monoclinic C18H8Cl2CuI2N2O2 in P21/c; r2SCAN+rVV10; N local moment 0.05 μB; Cu local moment 0.65 μB; O local moment 0.07 μB
C7H5Cl2NO2 in P212121; r2SCAN+rVV10; average volume per atom 11.6 A^3/atom